First-principles data

CHGNet 0.3.0+D3(BJ) (machine-learned potential) predicts that ε-indium(II) selenide (space group P-6m2, No. 187) (-1% (0001) biaxial strain) has a strain energy of 0.518 meV/atom and an average of the two in-plane principal stresses (tension taken as positive) of -0.257 GPa.
PBE gives orthorhombic NbRe (space group Cmmm, No. 65) a density of 14.26 g cm⁻³, a mean nearest-neighbor separation of 2.759 Å, a unit-cell edge length a of 3.185 Å, a b lattice parameter of 4.528 Å, a cell length c of 4.507 Å and an average distance from the Re site to its 8 nearest neighbors of 2.764 Å. When Nb0.5Re0.5 (alloy, σ, P42/mnm) is measured, the density is 14.4 g/cm³.
PBE gives Ta2NbC3 (space group Pmc21) (on the lattice of Ta2NbN3) a N(E) within ~0.4 eV of EF of 0.477 states/eV per atom.
PBEsol predicts that orthorhombic CoNiB2 (space group Amm2, No. 38) (+1.5% (001) biaxial strain) has a volume of 7.8 Å^3/atom.